Pb₂CaS₃ (P-3m1) was studied in DFT (PBEsol), where its effective mass of electrons equals 0.22 m_e. Within BEEF-vdW, PbCa3S4 (Cmmm) is found to have an effective mass of electrons of 0.55 m_e. Within r2SCAN meta-GGA, BaCrO₄ (barium chromate(VI)) (I4₁/a) (-0.5% uniaxial strain along [100]) is found to have an effective mass of electrons of 3.50 m_e. SnPb₂SrTe₃S (Pm) (+1% uniaxial strain along [100]) was studied in r2SCAN meta-GGA, where its effective mass of electrons equals 0.35 m_e. Within MS2, VAg₂PO₆ (C2/m) (remark: doubtful) is found to have an effective mass of electrons of 3.68 m_e. KB₃S₅ (P1) was studied in r²SCAN-L, where its effective mass of electrons equals 1.20 m_e. Within DFT (PBEsol), scheelite-type YVO4 (I41/a) (-1.5% uniaxial strain along [001]) (remark: doubtful) is found to have an effective mass of electrons of 3.01 m_e. Within rVV10, Ge₂H₆O₂S (Cmcm) is found to have an effective mass of electrons of 0.78 m_e. ZrGeO4 (I41/a) (+2.25% shear strain between [100] and [001]) was studied in mBJ (remark: doubtful), where its effective mass of electrons equals 1.65 m_e. MgCaO₄ (R-3) (P-1 order with 50% unlike pairs) was studied in DFT (PBEsol), where its effective mass of electrons equals 1.29 m_e. Within r2SCAN meta-GGA, GaAlO₃ (C2/c) (+0.8% biaxial strain in the (001) plane) is found to have an effective mass of electrons of 0.35 m_e. K₂Ge₂Se₅ (P2₁/c) was studied in DFT (PBEsol), where its effective mass of electrons equals 0.37 m_e.